We ran r2SCAN meta-GGA on hexagonal Hf₃Ir₂CuAl₃ in P6̄2m and found that its shortest Cu–Al bond length is 2.50 Å, its shortest Ir–Al bond length is 2.71 Å and its shortest Hf–Ir bond length is 2.76 Å.
We ran r2SCAN meta-GGA on Hf5Zn3 in P4/mmm and found that its shortest Hf–Zn bond length is 2.85 Å.
When triclinic C₈H₁₁N₄NaO₈ in P1̄ is calculated with r2SCAN+rVV10, the shortest O–H bond length is 0.97 Å, the shortest N–H bond length is 1.03 Å, the shortest C–H bond length is 1.08 Å, the shortest C–O bond length is 1.22 Å and the shortest Na–O bond length is 2.26 Å.
When monoclinic Sc₄Pd₂Zn₅ in P2/m is calculated with r2SCAN meta-GGA, the shortest Zn–Zn distance is 2.53 Å, the shortest Pd–Zn bond length is 2.64 Å and the shortest Sc–Pd bond length is 2.68 Å.
We ran r2SCAN+U on triclinic Bi₂FeGaO₆ in P1 and found that its shortest Ga–O bond length is 1.83 Å, its shortest Fe–O bond length is 1.84 Å and its shortest Bi–O bond length is 2.18 Å.
When rhombohedral Ca₂AgRh₃O₈ in R3m is calculated with r2SCAN meta-GGA, the shortest Rh–O bond length is 1.99 Å, the shortest Ca–O bond length is 2.19 Å and the shortest Ag–O bond length is 2.25 Å.
When cubic Fr₂PuBr₆ in Fm3̄m is calculated with r2SCAN+U, the shortest Pu–Br bond length is 2.76 Å and the shortest Fr–Br bond length is 3.99 Å.
We ran r2SCAN meta-GGA on tetragonal Mg₄Pt₃Au in P4/mmm and found that its shortest Mg–Pt bond length is 2.72 Å and its shortest Mg–Au bond length is 2.85 Å.